- rhombohedral gallium(III) nitride [R3m], in the AlN lattice: vdW-DF-C09 calculated band gap 2.47 eV [experiment: unstrained GaN (hexagonal): band gap 3.4 eV (298 K, direct, approximate)]
- monoclinic Rb2CuAgZn2Se4 [C2/m]: r2SCAN+D3(BJ)-ATM volume 26.2 Å³ per atom
- trigonal CdSbP [P3m1]: r2SCAN+rVV10 bulk modulus 60 GPa
- trigonal Zr3S4Te2 [P3m1], under biaxial strain of -2% in the (0001) plane: r2SCAN+D3(BJ) (remark: without LO-TO splitting) top optical phonon 344 cm⁻¹
- trigonal NaInSnF6 [P312]: LDA mean electron mass 0.62 electron masses
- Zn2BrCl3 [Fmm2]: HSE06+D3(BJ) volume 24.9 Å³ per atom
- tetragonal CaHN [I4mm], in the SrHN lattice: r2SCAN lowest optical phonon at the zone centre (negative if imaginary) 44.51 cm⁻¹, mean electronic relative permittivity 4.231, long-wavelength refractive index (mean over directions) 2.057, birefringence (extraordinary less ordinary index) -0.127
- monoclinic Na2YBiTe2Se2 [P2/m]: PET-MAD-S 1.6 (machine-learned potential) energy of formation -1.26 eV per atom
- BeMg4Se5 [I-4]: optB88-vdW (remark: doubtful: it includes the strain energy of another functional's geometry) energy of formation -1.25 eV per atom
- WRu4Al3 [Pmmm]: PBEsol elastic Debye temperature 478.0 K
- trigonal Ba3TiSn2O9 [P-3m1]: SevenNet-l3i5 (machine-learned potential) elastic constant C44 89.36 GPa, Poisson's ratio (Hill average) 0.241, longitudinal speed of sound in a polycrystal 6.409 km/s, transverse speed of sound in a polycrystal 3.746 km/s, elastic Debye temperature 511.5 K
- tetragonal Cs2CaMgAs2 [P-4m2]: HISS (remark: doubtful) hole mass (harmonic mean over directions) 1.782 m_e
- tetragonal MgYZn2Al [I-4m2]: PBEsol energy of formation -0.31 eV per atom
- NaAgO [Cmme]: PBEsol (remark: without LO-TO splitting) top optical phonon 476 cm⁻¹
- cubic Y6Al2N [Fm-3m]: r2SCAN (remark: without LO-TO splitting) top optical phonon 402 cm⁻¹
- trigonal ordered Sn0.125Ge0.625Si0.25 [P3m1]: PBEsol (remark: without LO-TO splitting) top optical phonon 456 cm⁻¹